Computed values

* Ni (Fd-3m): LDA (remark: doubtful) magnetic moment per atom 0.33 μB per atom; vs experiment: Ni (fcc, Fm-3m): saturation moment per atom 0.61 μB (0 K)
* Co3Fe (C2/m): WC magnetic moment per atom 1.80 μB per atom
* TiNb3Co8 (P-4m2), (001) in-plane biaxial strain of -1.5%: PBE+rVV10L magnetic moment per atom 0.19 μB per atom
* Mn6NaZnN2 (P4/mmm): PBEsol magnetic moment per atom 0.96 μB per atom